| crystal | system | theory | remark | result |
|---|---|---|---|---|
| bond-breaking step that turns adsorbed CH2C(O)CHCC into adsorbed CHC(O)CHCC plus hydrogen adatom on Al/Ru-terminated RuAl(110) | - | RPBE//rev-vdW-DF2 | not checked against measurements | ΔE_rxn (species adsorbed separately) 0.20 eV |
| CCCHCCF(ads) → CCCHCC(ads) + F(ads) on Al/Cu-terminated θ-CuAl2(101) | - | optB88-vdW//rev-vdW-DF2 | not checked against measurements | ΔE_rxn (species adsorbed separately) -1.81 eV |
| surface step SiH2N(C(CH3)(NCH3))(CH3)* → Me-amd* + SiH2* on the Ni/Si-terminated NiSi(010) surface (axes b < a < c) | Me-amd: N,N'-dimethylacetamidinate | optB88-vdW//rev-vdW-DF2 | not checked against measurements | ΔE_rxn (species adsorbed separately) -0.68 eV |
| O-transfer step from adsorbed CO2 to the Rh(100) surface, CO2* → CO* + O* | - | rev-vdW-DF2 | not checked against measurements | ΔE_rxn (species adsorbed separately) -0.68 eV |
| hydroxylated hexagonal La2O3(0001), with 10.0 OH per nm² | reaction OH* + aniline → NHPh* + H2O (surface group's replacement), 1.20 nm² cell | HSE06-D3(BJ)//r2SCAN+rVV10 | not checked against measurements | reaction energy at the most stable site found, from separated reactants to separated products 0.09 eV |
| Hf(N(CH3)2)2(NH3)* → Hf(N(CH3)2)2* + NH3* on Hf/N-terminated HfN(100) | - | RPBE//rev-vdW-DF2 | this method puts whole depositions too far uphill | ΔE_rxn (species adsorbed separately) 0.00 eV |
| hydroxylated rutile-phase SnO2(110) bearing 4.7 terminal and 4.7 bridging OH groups per nm² | reaction O-H* + O-Sn(OMe)3* → (O)2Sn(OMe)2* + MeOH (later ligand exchange; following O-H* + Sn(OMe)4 → O-Sn(OMe)3* + MeOH; the grafted Sn is bonded to one O and one OH of the surface), 1.29 nm² surface cell | ωB97M-V//r2SCAN+rVV10 | not checked against measurements; sensitive to the slab's thickness; the starting surface has a lower form | reaction energy with products at infinite separation 0.96 eV; best-site reaction energy, products separated 0.94 eV; ΔE_rxn (adsorbed products, before desorption) 0.14 eV; E_des (product) 0.82 eV |
| reaction HCOOH* → HCO* + OH* on Ru(10-15) precovered with 1.2 dmbd per nm² | 1.69 nm² cell, dmbd: 2,3-dimethylbutadiene | r2SCAN+rVV10//rev-vdW-DF2 | not checked against measurements; an adsorbed state may be short-lived | ΔE_rxn (species adsorbed separately) -1.28 eV |
| reaction HCOOH* + Cl* → HCOO* + HCl* on Mo(321) precovered with 7.2 Cl per nm² | surface cell area 1.11 nm² | optB88-vdW//rev-vdW-DF2 | not checked against measurements; the layer rearranges into a higher form than its reference, and a lower one may exist | ΔE_rxn (species adsorbed separately) 1.12 eV |
| α-cristobalite SiO2(101) with 4.9 single silanols per nm² | reaction O-H* + SiH2(NMe2)2 → O-SiH2(NMe2)* + HNMe2 (first ligand exchange), 1.63 nm² cell | RPBE//r2SCAN+rVV10 | not checked against measurements; other bonds change too | reaction energy from separated reactants to separated products -0.46 eV; pre-desorption reaction energy E_rxn (vs. separated reactants) -0.72 eV; energy cost of releasing the product molecule from the surface into the gas phase 0.26 eV |
| elementary step Si2Cl6* → SiCl2SiCl3* + Cl* on the Si-terminated ZrSi2(021) surface, axes c < a < b | - | optB88-vdW//rev-vdW-DF2 | not checked against measurements; an adsorbed state has a lower form, perhaps behind a barrier | ΔE_rxn (species adsorbed separately) -1.56 eV |
| decomposition of surface-bound SiH2SiH2SiH2 to surface-bound SiH2SiH2 and SiH2 on silicon-terminated Mo5Si3(110) | - | r2SCAN+rVV10//rev-vdW-DF2 | not checked against measurements | ΔE_rxn (species adsorbed separately) 0.21 eV |
| Ni adatom formation via Ni(CH3NC(CH3)NCH2)* → Ni* + CH3NC(CH3)NCH2* on the Al-terminated (10-11) face of Ni2Al3 | - | r2SCAN+rVV10//rev-vdW-DF2 | this method puts whole depositions too far uphill | ΔE_rxn (species adsorbed separately) -0.12 eV |
| TiN(111) capped by a complete NH layer occupying the next N layer's sites | reaction N-H* + SiH2(NEt2)2 → N-SiH2(NEt2)* + HNEt2 (first ligand exchange), 0.93 nm² surface cell | r2SCAN+rVV10 | not checked against measurements; the by-product is still bonded | pre-desorption reaction energy, from separated reactants to adsorbed products -0.02 eV; E_des (product) 0.43 eV |
| reaction Mo(C6H6)2* → Mo(cyclo[CCHCHCHCHCH])(C6H6)* + H* on Mo/Si-terminated tetragonal MoSi2(110) | - | rev-vdW-DF2 | this method puts whole depositions too far uphill | ΔE_rxn (species adsorbed separately) -1.82 eV |
| reaction Al(Me-amd)(C2H5)* → Al(Me-amd)* + C2H5* on Al-terminated NiAl(100) | Me-amd: N,N'-dimethylacetamidinate | r2SCAN+rVV10//rev-vdW-DF2 | this method puts whole depositions too far uphill | ΔE_rxn (species adsorbed separately) 0.01 eV |